Calculated properties

| Crystal | Space group | Method | Volume per atom [Å3/atom] |
|---|---|---|---|
| ScMg2Au2Zn2 | R-3m | r2SCAN | 18.1 |
| Sc3HfNi4 | I4/mmm | r2SCAN | 15.7 |
| orthorhombic Al₂YLa | Imm2, No. 44 | r2SCAN | 25.7 |
| Ba6Pt3Au | P21/m | r2SCAN | 37.6 |